r2SCAN+rVV10 gives a full inhibitor layer of N,N-dimethylaniline (bound by PhNMe2 → C8H10N* + ½ H2) on pristine TiN(100) (1.78 nm² slab cell, inhibitor loading 2.2 molecules/nm²) (remark: its electronic state is in doubt) a largest pinhole diameter after desorption of the least strongly bound molecule of 6.1 angstrom, a fraction of surface area covered by the molecules' vdW spheres of 0.90, a widest opening diameter of 1.2 angstrom and an average height of each molecule's highest atom above the surface of 5.7 angstrom. r2SCAN+rVV10 gives a full inhibitor layer of aniline (bound by aniline → C6H6N* + H*, opening a bond of the surface) on dehydrated a-SiO₂ (1.4 free OH nm⁻², strained and exposed Si) (1.45 nm² slab cell, inhibitor loading 1.4 molecules/nm²) (remark: one more molecule would fit; one patch of a glass that a learned potential made; sensitive to the site; the layer with a gap isn't in its best packing; the slab has a lower form) a largest pinhole diameter after desorption of the least strongly bound molecule of 9.9 angstrom.